compound & symmetry & system & functional & remark & electron affinity [eV] \\
\hline
SnBr2 & P-3m1 & 2D sheet, layer count 1 & LDA & - & 4.6 \\
CdMgSSe (11-20) surface & P3m1 & film thickness 8.3 Å & LDA & - & 4.3 \\
AlGaSe3 & C2/m & 2D sheet, layer count 2 & vdW-DF-C09 & - & 4.5 \\
AlGaSb2 (110) surface & I-42d & film thickness 4.3 Å & MS0 & - & 3.8 \\
TiRb2Cl4Br2 (100) surface & I4/mmm & film thickness 3.6 Å & HSE06 & - & 4.1 \\
HgI2 & - & 2D sheet & LDA & - & 4.6 \\
LiO (11-20) surface & P-6m2 & film thickness 4.7 Å & HSE12 & - & 1.2 \\
TlCsF2 (001) surface & C2/m & film thickness 10.8 Å & r2SCAN+D4 & - & 1.5 \\
tetragonal AlNaH4 (101) surface & - & film thickness 4.5 Å & LDA & - & 2.1 \\
La2NSeF (110) surface & C2/m & film thickness 3.8 Å & PBEsol & doubtful: the cells may differ in a second way, such as a distortion that only some of them made, so their differences needn't come from the stated change & 1.9 \\
CoSb2O3Br2 & - & 2D sheet & r2SCAN & - & 3.9 \\
Na2CsF3 (010) surface & Immm & film thickness 6.9 Å & SOGGA & - & 1.1 \\
CrSrBaO4 (010) surface & P21/m & film thickness 11.5 Å & PBEsol & - & 2.5 \\
AgLuTe2 (100) surface & P-421m & film thickness 13.7 Å & r2SCAN+SOC & - & 4.4 \\
HNiOCl (010) surface & R3m & film thickness 9.7 Å & HSE06 & - & 3.6 \\
MgCs2Cl4 (100) surface & I4/mmm & film thickness 5.1 Å & MVS & - & 0.5 \\
LaBrI2 & - & S substituting for Br in a sheet, 1 in 8 & HISS & - & 5.3 \\
In2GeS (110) surface & I-42d & film thickness 6.3 Å & HSE06 & - & 4.0 \\
Al2PN & Cm & (010) surface, 10.4 Å film & HSE06@PBE & - & 2.8 \\
Mo2SeTe3 & Cm & 2D sheet, layer count 2 & LDA & doubtful & 4.5 \\
BiAgBa (100) surface & P4/nmm & film thickness 5.0 Å & HSE06 & - & 2.5 \\
HgCu2SiS3Se (010) surface & Cm & film thickness 11.6 Å & r2SCAN+D3(BJ) & - & 4.7 \\
KAgC2 & P4/mmm & (110) surface, 14.9 Å film & TASK & - & 1.6 \\
Hg2CdSSe2 (100) surface & Cmc21 & film thickness 12.8 Å & PBEsol & - & 4.8 \\